Simulation summary

With PBEsol+SOC, we obtain for tetragonal FeGe2 (P4_2/mnm) (remark: doubtful: it includes the strain energy of another functional's geometry) a relative energy E_rel (reference: I4/mcm structure) of 39.16 meV/atom.

Calculations on 1T-Se2Sn (P-3m1) with LDA (VWN) (remark: doubtful: it includes the strain energy of another functional's geometry) yield a relative energy E_rel (reference: I4/mcm structure) of -105.8 meV/atom.

With HISS, we obtain for hexagonal SiZr2 (P6_3/mmc) (remark: doubtful: it includes the strain energy of another functional's geometry) a relative energy E_rel (reference: I4/mcm structure) of 249.7 meV/atom.

With SevenNet-l3i5 (machine-learned potential), we obtain for orthorhombic BCo2 (Fddd) a relative energy E_rel (reference: I4/mcm structure) of 5.20 meV/atom.

With LDA, we obtain for TlSe-type InGaSe2 (I4/mcm) (started as P4/ncc) (remark: doubtful: it includes the strain energy of another functional's geometry) a relative energy E_rel (reference: I4/mcm structure) of -42.78 meV/atom.

Calculations on orthorhombic ordered In0.5Al0.5S (Pnma) with LDA (remark: doubtful: it includes the strain energy of another functional's geometry) yield a relative energy E_rel (reference: I4/mcm structure) of 126.1 meV/atom.

Calculations on cubic BaZrO3 (Pm-3m) (started as P4/mbm) with rigid-ion Morse (force field) yield a relative energy E_rel (reference: I4/mcm structure) of 0 meV/atom.

With GFN1-xTB (tight binding), we obtain for monoclinic CoSi2 (C2/m) a relative energy E_rel (reference: I4/mcm structure) of -25.99 meV/atom.

With LDA, we obtain for tetragonal SnZr2 (I4/mmm) (remark: doubtful: it includes the strain energy of another functional's geometry) a relative energy E_rel (reference: I4/mcm structure) of -53.97 meV/atom.